DFT results

tetragonal VLaO₄ was studied in G₀W₀@r²SCAN (with r²SCAN's spin-orbit coupling added), where its theoretical least direct gap by G0W0 with spin-orbit coupling equals 5.26 eV and its theoretical excess of the least direct gap over the band gap by G0W0 with spin-orbit coupling equals 0.05 eV.
Within band alignment in G0W0 (on r²SCAN's bands), the (0001) face of BiSbO₇Se in P-3 is found to have an ionisation energy by G0W0 of 10.72 eV and an electron affinity by G0W0 of 6.04 eV.